We ran r2SCAN+rVV10 on the reaction O-H* + hexyne → O-(hexyne·H)* (hexyne = 3-hexyne) on amorphous Al$_2$O$_3$ film surface with an areal OH density of 7.2/nm² (1.11 nm² cell) (remark: this method missed its lab check on barriers; a lower path may exist; one patch of a glass that a learned potential made; the slab has a lower form) and found that its transition-state energy (relative to the separated reactants) is 0.93 eV. We ran PBE0-D3(BJ) on r2SCAN+rVV10 geometries on the reaction Si-O + HF → Si-F + H-O of one molecule with one Si-O bond in carbon-doped oxide (SiCOH) with one CH3 for every three Si (amorphous Si$_{30}$C$_{10}$O$_{55}$H$_{30}$ model) (at one 1.62 Å bond picked as typical, with the attacked Si bonded to 4 O, and the leaving O to 2 Si at an angle of 132° to the bond) (remark: barely checked against measurements; the glass is a bond-switching model; probably about 0.2 eV too low, to judge by coupled cluster on molecules; the highest of 2 saddles) and found that its transition-state energy (relative to the free gas and the empty glass) is 1.14 eV and its activation barrier (from the molecule's lowest state beside the bond) is 1.53 eV. When the reaction [C5H7O2]* + MoCl5 → Cl* + [C5H7O2]MoCl4* at a full inhibitor layer of acetylacetone (enol) (bound by Hacac + OH* → C5H7O2* + H2O; 3.1 per nm²) on amorphous Ta$_2$O$_5$ film surface with an areal OH density of 4.7/nm² (1.27 nm² cell) is calculated with r2SCAN+rVV10 (remark: not checked against measurements; a higher saddle may lie on the way; an unconfirmed saddle; one patch of a glass that a learned potential made; the slab has a lower form), the transition-state energy (relative to the separated reactants) is 0.37 eV and the activation barrier (from the adsorbed state) is 1.47 eV. When the reaction Hf(NEtMe)4 → C12H31HfN4* + H* (by C-H scission; Hf(NEtMe)4 = tetrakis(ethylmethylamido)hafnium) at a full inhibitor layer of trimethoxy(propyl)silane (bound by Si(nPr)(OMe)3 → SiC5H13O2* + CH2O* + ½ H2; 2.0 per nm²) on clean (110) surface of tungsten (1.48 nm² cell) is calculated with r2SCAN+rVV10 (remark: not checked against measurements; an unconfirmed saddle; the inhibitors move aside, over an unknown barrier), the transition-state energy (relative to the separated reactants) is 0.63 eV, the activation barrier (from the adsorbed state) is 1.63 eV and the shift of the transition-state energy by the inhibitor (inhibited less uninhibited surface, each at its best site) is 4.04 eV. When the reaction MoOCl4 → MoCl4* + O* at a full inhibitor layer of butanethiol (bound by BuSH → C4H9S* + ½ H2; 5.9 per nm²) on clean (110) surface of molybdenum (1.54 nm² cell) is calculated with optB88-vdW//r2SCAN+rVV10 (remark: not checked against measurements; the inhibitors move aside, over an unknown barrier; the top may be a constrained point on the way into the layer), the transition-state energy (relative to the separated reactants) is -0.36 eV and the shift of the transition-state energy by the inhibitor (inhibited less uninhibited surface, each at its best site) is 5.23 eV. When the reaction Si2Cl6 → Si2Cl5* + Cl* at a full inhibitor layer of butanethiol (bound by BuSH → C4H9S* + ½ H2; 6.1 per nm²) on clean (111) surface of copper (1.48 nm² cell) is calculated with r2SCAN+rVV10 (remark: not checked against measurements; a surface atom is drawn up, over an unknown barrier; from a constrained structure, not a true saddle; its electronic state is in doubt), the transition-state energy (relative to the separated reactants) is 4.99 eV, the activation barrier (from the adsorbed state) is 5.31 eV and the shift of the transition-state energy by the inhibitor (inhibited less uninhibited surface, each at its best site) is 5.00 eV. We ran r2SCAN+rVV10 on the reaction Si-N + HF → Si-F + H-N of one molecule with one Si-N bond in amorphous-phase Si$_2$N$_2$O (lowest found in a search over such bonds) (remark: barely checked against measurements; a learned potential made the glass; probably about 0.2 eV too low, to judge by coupled cluster on molecules; the molecule may have easier ways to react; the attacked bond doesn't fully break) and found that its transition-state energy (relative to the free gas and the empty glass) is -0.05 eV. When the reaction O-H* + RuCp2 → O-Ru(C5H5)* + CpH (RuCp2 = bis(cyclopentadienyl)ruthenium) at a full inhibitor layer of (dimethylamino)trimethylsilane (bound by SiMe3(NMe2) + H* → SiC3H9* + C2H7N; 2.8 per nm²) on amorphous SiO2 with 4.1 OH per nm² (1.45 nm² cell) is calculated with HSE06-D3(BJ)//r2SCAN+rVV10 (remark: not checked against measurements; one patch of a glass that a learned potential made; the slab has a lower form), the transition-state energy (relative to the separated reactants) is 3.65 eV, the activation barrier (from the adsorbed state) is 4.22 eV, the shift of the transition-state energy by the inhibitor (inhibited less uninhibited surface, each at its best site) is 2.88 eV, the reaction energy (from the separated reactants to the adsorbed products) is 2.84 eV and the reaction energy (from the separated reactants to the separated products) is 2.33 eV.